DFT results

MoPtPdCu (F-43m) by RPA@PBEsol (remark: doubtful: it includes the strain energy of another functional's geometry) => formation energy from the elements 0.04 eV atom⁻¹